Simulation summary

ReS4V (space group P-6m2) was studied in SevenNet-0 (machine-learned potential) (remark: doubtful: it includes the strain energy of another functional's geometry), where its formation energy from the elements equals -0.6 eV/atom.